Computed values

compound, space group, system, theory, remark, result
corundum (alumina), -, "substitutional copper impurity at the aluminum site, lowest-energy structure taken separately for each charge", DFT (r2SCAN), the supercell may bias an open shell's anisotropy; not checked against measurements, "slope of the formation energy with tensile biaxial strain in the (001) plane (charge -1, Fermi level at the valence band top) -219 meV/%; slope of the formation energy with tensile strain under uniaxial stress along [100] (charge -1, Fermi level at the valence band top, minimum over orientations) -100 meV/%; slope of the formation energy with tensile strain under uniaxial stress along [100] (charge -1, Fermi level at the valence band top, maximum over orientations) -53 meV/%"
c-indium oxide, -, "substitutional magnesium impurity at the indium site complexed with an oxygen-site vacancy, charge +2, spin 1/2, on the In site with 6 O at a mean 2.19 Å, about C1 symmetry, nucleus: In with 5 O at 2.10 to 2.21 Å, 2.61 Å from the atom with the most spin", PBEsol on HSE06 geometries, -, quadrupole coupling eQVzz/h of ¹¹⁵In -127 MHz; net spin on the atom (in its Voronoi cell) 0.000 electrons
La on Ti's site in a stack of monoclinic HfO2(001) between Ti3AlC(001) electrodes, -, "in the electrode's outer plane at interface 1, at a site bonded to 4 Al + 1 C + 1 O, 7.5×10¹³ per cm²", hybrid DFT (HSE06), one site in one model; run without spin; only its sign was checked against measurements, shift of the electron barrier (positive if the effective work function rises) 0.13 eV
interstitial H near the interface of orthorhombic Hf0.5Zr0.5O2(100) on amorphous SiO2, -, "2.7 Å into the amorphous SiO2 from interface 2, bonded to 1 O at charge +1, bonded to 1 Si + 1 Zr at charge -1", hybrid DFT (HSE06), one site in one model; its depth differs with its charge; this method missed its lab check, effective correlation energy U (charge 0) -4.35 eV
molybdenum disilicide, I4/mmm, "free-standing (001) nanofilm (thickness 1.17 nm), 9 atomic layers thick, terminated on each side by Si 1.29 Å above the next Mo plane before relaxation, ordered top-side F adsorption at 9.7×10¹⁴ atoms/cm²", RPBE on rescaled r2SCAN geometries, not checked against measurements, "adsorption energy per F atom (against ½ F2, negative if bound, without zero-point energy) -4.10 eV"
Zr5ZnSb3, P63/mcm, r2SCAN structure, r2SCAN+SOC + Boltzmann transport with a constant relaxation time, the same calculation in r2SCAN missed its lab check on Hall coefficients for a constant mean free path, ordinary weak-field Hall coefficient at 295 K (negative if electron-like) (field along a) 7.75 ×10⁻¹⁰ m³/C; ordinary weak-field Hall coefficient at 295 K (negative if electron-like) (field along c) -25.7 ×10⁻¹⁰ m³/C; ordinary weak-field Hall coefficient at 295 K (negative if electron-like) (averaged over directions) -3.41 ×10⁻¹⁰ m³/C
amorphous Si3N4 surface terminated with 4.3 NH2 and 4.3 NH per nm², -, "etch step (*N)3Si(NH2) + HF(g) + H2O(g) → (*N)2SiF(NH2) + *NH + H2O(g) (HF breaking the Si-N back bond, with H2O as the proton's relay), Si site with initial Si-N bond lengths of 1.73, 1.73, 1.79 and 1.79 Å, cleavage of the 1.79 Å bond, 1.16 nm² surface cell", RPBE//r2SCAN+rVV10, "not checked against measurements; a better way to the gas may need less; its edge-sharing tetrahedra may be unusually reactive; one patch of a glass that a learned potential made; one site of one small amorphous model; the surface is metastable, as it has a lower form", desorption energy of the gaseous product 0.13 eV
aqueous Si–Ge cleavage reaction between HF2⁻ and Si(OSiH3)(GeH3)2-GeH3 (a molecular model of SiGe with a native oxide overlayer), -, "3 additional explicit H₂O, etchant at 1 mol L⁻¹, associative reaction path", ωB97M-V/SMD//B3LYP-D4, "this method missed its lab check; no saddle was found, so a constrained structure stands in for it", "Gibbs energy of the second transition state relative to the separated reactants (Si-Ge breaks, 25 °C) 55.6 kJ/mol"
"(OH + H)/Si(100)-(2×1) (one pair per dimer, all OH on one side of the row)", -, "C atom (in C8H25N4Zr; bonded to 3 H and N; one of 8 alike) of reacted Zr(NMe2)4 (turned into C8H25N4Zr (with H from the slab, on O)), θ = 0.85 nm⁻²", HSE06 ΔSCF on r2SCAN+rVV10 geometries, not checked against measurements; other products may be lower, core-level C 1s binding-energy shift (relative to C bonded to 3 H and N in gaseous Zr(NMe2)4) -0.82 eV
hydrogen-passivated germanium (111) surface, -, "reaction SiH2Cl2(g) + H* → SiHCl2* + H2(g) (exchange with a surface group; the two bonds swap partners) at a surface Ge atom, 1.25 nm² supercell", transition-state theory on r2SCAN+rVV10, not checked against measurements, "log10 of the rate of crossing the barrier in s⁻¹ (from the gas at 1 Torr, per free site, 300 °C) -15.6; log10 of the rate of crossing the barrier in s⁻¹ (from the gas at 1 Torr, per free site, 400 °C) -13.0; log10 of the rate of crossing the barrier in s⁻¹ (from the gas at 1 Torr, per free site, 500 °C) -11.0; log10 of the rate constant of crossing the barrier in s⁻¹ (from the adsorbed state, 300 °C) -6.3; log10 of the rate constant of crossing the barrier in s⁻¹ (from the adsorbed state, 400 °C) -3.5"
rhodium, Fm-3m, "(221) face, off-cut from (111), not reconstructed", r2SCAN+rVV10 on rescaled PBEsol geometries, "not checked against measurements; run without spin, though a magnetic state lies lower", surface energy 2.89 J/m2
TaCp2 adsorbed on Si-terminated TaSi2(10-12), -, -, rev-vdW-DF2, this method missed its lab check, "formation energy (against Ta(s), CH4(g) and H2(g)) 9.91 eV"
wurtzite-type ZnO with magnesium substituted on 50% of the cation sites, -, "(0001) monodomain film, in-plane biaxial strain 0%, a single quasi-random Zn24Mg24O48 configuration", DFT (r2SCAN), the same calculation in r2SCAN+rVV10 missed its lab check, "piezoelectric constant d33,f of a clamped film (along its normal) 8.09 pm/V"
a free-standing (101) film of 2 cation layers cut from tetragonal (P42/nmc) HfO2, -, "indexed on a 3.6 × 3.6 × 5.2 Å cell, with 4 H2O taken up on each face per 45 Å² cell", r2SCAN on r2SCAN+rVV10 geometries, the same calculation in r2SCAN+rVV10 missed its lab check; it may have no barrier to the lower form; only metastable, "surface energy (mean of both faces, relative to the crystal and free H2O at 0 K) -0.35 J/m2; energy change from the bare film (per H2O taken up, negative if favorable) -1.116 eV"
P21/m AuAl(010) with one adsorbed F atom per cell, -, "160 Å² surface cell, cell with β = 92°", DFT (r2SCAN), not checked against measurements; a wider cell would probably scatter more, fraction of reflected electrons that keep their in-plane wavevector 0.92; fraction of electrons reflected into another band 0.20
BN, F-43m, "Ni on B's site, neutral, 3 unpaired electrons, 1e20 defects/cm³", r2SCAN + T-matrix and Boltzmann transport, this method missed its lab check; leaves out scattering by the defect's spin or reorientation, lattice thermal conductivity at 300 K (free paths limited by boundaries to 20 nm) 56.6 W/(m K); lattice thermal conductivity at 300 K (free paths limited by boundaries to 100 nm) 137 W/(m K); lattice thermal conductivity at 300 K (free paths limited by boundaries to 1000 nm) 236 W/(m K)